## tetragonal Sn$_{2}$OF$_{2}$ in P4$_{2}$/nmc
LDA results
hole mass (harmonic mean over directions): 1.324 m_e

## tetragonal BaCs$_{2}$F$_{4}$ in I4/mmm
vdW-DF results
remark: doubtful
hole mass (harmonic mean over directions): 6.155 m_e

## F in R-3m, at 6 GPa
vdW-DF2 results
remark: doubtful
hole mass (harmonic mean over directions): 2.338 m_e

## cubic barium aluminum tantalate (Ba$_{2}$AlTaO$_{6}$) in Fm$\bar{3}$m
r2SCAN results
remark: doubtful
hole mass (harmonic mean over directions): 1.215 m_e

## orthorhombic C$_{3}$H$_{3}$IO$_{2}$ in Cmce, P = 1.5 GPa
r2SCAN+rVV10 results
hole mass (harmonic mean over directions): 2.304 m_e

## rhombohedral LuAgTe$_{2}$ in R$\bar{3}$m
WC results
hole mass (harmonic mean over directions): 0.213 m_e

## trigonal ZnCdMg$_{2}$S$_{4}$ in P3m1
LDA results
hole mass (harmonic mean over directions): 0.597 m_e

## Ba2SiO4 in P21/m, -2.4% biaxial strain in the (100) plane
HSE06 results
remark: doubtful: two programs disagree under PBEsol
hole mass (harmonic mean over directions): 4.947 m_e

## tetragonal SrBaCl$_{4}$ in P4/mmm, +2.4% (110) biaxial strain, out-of-plane dimension fixed
PBEsol results
hole mass (harmonic mean over directions): 1.097 m_e
energy relative to the unstrained cell: 8.400 meV/atom
mean in-plane stress, positive in tension: 1.845 GPa

## orthorhombic Al$_{2}$In$_{3}$B$_{3}$P$_{8}$ in P222, +2% (010) biaxial strain, out-of-plane dimension fixed
r2SCAN results
hole mass (harmonic mean over directions): 0.258 m_e
energy relative to the unstrained cell: 10.02 meV/atom
mean in-plane stress, positive in tension: 4.228 GPa

## monoclinic C$_{2}$I$_{4}$O$_{2}$Pt$_{2}$ in C2/c
rVV10 results
remark: doubtful
hole mass (harmonic mean over directions): 2.001 m_e

## scheelite strontium tungstate
rMGGAC results
hole mass (harmonic mean over directions): 2.557 m_e